First-principles data

r²SCAN on HSE06 geometries predicts that a complex of a vacant nitrogen site and calcium replacing gallium (VN–CaGa) in GaN (gallium nitride) (charge +1, spin 1/2, about Cs symmetry, nucleus: Ga with 3 N at 1.88 to 1.89 Å, 3.61 Å from the atom with the most spin) has a quadrupole coupling eQVzz/h of ⁶⁹Ga of 87.2 MHz and a net spin on the atom (in its Voronoi cell) of 0.119 electrons.